DFT results

compound & space group & theory & average volume per atom [Å³/atom] \\
\hline
Pt4Ag3 & I4/mmm, No. 139 & HISS & 16.0 \\